Simulation summary

crystal & case & method & remark & Fermi contact term of the ¹¹⁹Sn hyperfine interaction [MHz] & ¹¹⁹Sn dipolar hyperfine coupling T (A∥ = a_iso + 2T) [MHz] \\
\hline
rutile O2Sn & Sn-site Al, charge +1, spin 1, about C1 symmetry, nucleus: Sn with 6 O at 2.06 to 2.09 Å, 3.68 Å from the atom with the most spin & DD-PBE0 on HSE06 geometries & the isotropic part lacks core polarization & 14.6 & -0.27 \\